At the PET-OMAD-S (machine-learned potential) level, Hf₆Ti₆AlIn₃ (Fmm2, No. 42) shows an isotropic aggregate VS of 2.172 km s⁻¹ and a Debye characteristic temperature from elastic data of 270.6 K.
At the HSE06 level, CaCu₂GeS₄(100) surface (I-42m, No. 121) (8.7 Å film) shows an E_vac − E_VBM of 5.76 eV.
According to HSE06+D3(BJ), HfZrTaSe6 (P3m1) has a density of states within about 0.4 eV of the Fermi energy of 0.223 states/eV per atom.
According to PBEsol, BaMn₂C₂(101) surface (I4/mmm, No. 139) (10.2 Å film) has a vacuum work function of 3.67 eV.
At the WC level, Cd₂ZnSe₃(10-10) surface (P31m, No. 157) (18.8 Å film) shows an E_vac − E_VBM of 5.64 eV.
According to GAM, Fe substituting for Pt in fluorite-type PtAl2 (Fm-3m) (1 in 16) (remark: doubtful) has a total spin moment per cell of 2.371 Bohr magnetons.
At the PBEsol level, a Ga-on-Si substitution in Mg₂SiTe₄ (I-42m, No. 121) (1 in 8) shows an energy of substitution of 0.25 eV.
According to PBEsol, BaAsF(100) surface (Cmcm, No. 63) (8.9 Å film) has a surface energy of 0.70 J/m2.